Simulation summary

With r2SCAN, we obtain for Ni3Sb4Sm3 (space group #220) a bulk modulus B of 84 GPa.

Calculations on BaNd2O7Sc2 (space group #136) with r2SCAN+rVV10 yield a bulk modulus B of 151 GPa.

With r2SCAN, we obtain for defect chalcopyrite Al2Te4Zn a bulk modulus B of 35 GPa.

With r2SCAN+rVV10, we obtain for Pr2N (space group R-3m) a bulk modulus B of 60 GPa.

Calculations on Mg6Ni16Ge7 (space group Fm-3m) with r2SCAN yield a bulk modulus B of 150 GPa.

With r2SCAN, we obtain for O4SnTi (space group #109) a bulk modulus B of 219 GPa.

With r2SCAN, we obtain for Ca3N3Ta (space group #63) a bulk modulus B of 88 GPa.

With r2SCAN+rVV10, we obtain for CClLa2N3 (space group #65) a bulk modulus B of 81 GPa.

With r2SCAN, we obtain for LaLuO2 (space group #166) a bulk modulus B of 130 GPa.

With r2SCAN, we obtain for GeNa2O4Zn (space group #7) a bulk modulus B of 78 GPa.

With r2SCAN+rVV10, we obtain for KSnO2 (space group P-1) a bulk modulus B of 39 GPa.

Calculations on CrGe6Mn6 (space group #191) with r2SCAN yield a bulk modulus B of 133 GPa.

With r2SCAN+rVV10, we obtain for AuReTa6 (space group #200) a bulk modulus B of 243 GPa.

Calculations on LiFe6Ga6 (space group Immm) with r2SCAN yield a bulk modulus B of 117 GPa.

With r2SCAN+rVV10, we obtain for GeSc2Te4 (space group #12) a bulk modulus B of 40 GPa.

With r2SCAN, we obtain for C14 Al2Zr (space group #194) a bulk modulus B of 122 GPa.

Calculations on cubic F6K2Mn with r2SCAN+U yield a bulk modulus B of 24 GPa.

Calculations on rhombohedral Al4C3 (space group R-3m) with r2SCAN+D4 yield a bulk modulus B of 174 GPa. When it is measured, the bulk modulus is 233 GPa.

Calculations on Ca3Ir4Si4 (space group #217) with r2SCAN yield a bulk modulus B of 145 GPa.

Calculations on B2Hf3 (space group #127) with r2SCAN yield a bulk modulus B of 166 GPa.

Calculations on CaWO4 (space group P2/c) with r2SCAN+U yield a bulk modulus B of 88 GPa. Experiment gives CaWO4 (I41/a) a bulk modulus of 78 GPa.

Calculations on MgIrO4 (space group P21/c) with PBEsol yield a bulk modulus B of 167 GPa.

With r2SCAN, we obtain for ZrNb5C5 (space group C2/m) a bulk modulus B of 259 GPa.

With PBEsol, we obtain for pyrochlore Ir2La2O7 a bulk modulus B of 202 GPa.

Calculations on Pb8RuSn7Te16 (space group #8) with r2SCAN+rVV10 yield a bulk modulus B of 37 GPa.

Calculations on Sc2Hg3In3 (space group Pmmm) with r2SCAN+rVV10 yield a bulk modulus B of 77 GPa.

Calculations on KBaBiO4 (space group P4/nmm) with r2SCAN+rVV10 yield a bulk modulus B of 78 GPa.

With r2SCAN, we obtain for Mo5Nb3 (space group #229) a bulk modulus B of 239 GPa.

With r2SCAN+rVV10, we obtain for ullmannite-type PdSbTe a bulk modulus B of 91 GPa.

Calculations on AuInPd4 (space group #123) with r2SCAN+rVV10 yield a bulk modulus B of 174 GPa.

Calculations on SZr2 (space group #58) with r2SCAN yield a bulk modulus B of 136 GPa.

Calculations on Se2TeZn3 (space group #156) with r2SCAN+rVV10 yield a bulk modulus B of 61 GPa.